First-principles data

Hf₃N₄Sc in No. 65 (same cell size and shape as ScTi₃N₄) was studied in HSE, where its density of states within about 0.2 eV of the Fermi level equals 0.171 states/eV per atom.
CSi₂Sn₅ in No. 156 was studied in r²SCAN, where its density of states within about 0.2 eV of the Fermi level equals 0.179 states/eV per atom.